When Ga₃BP₄ (space group Amm2) is calculated with PBEsol, the cell volume per atom is 17.8 Å³ per atom.
We ran AM05 on Pd₄AgAl₅ (space group P4/mmm) and found that its cell volume per atom is 14.4 Å³ per atom.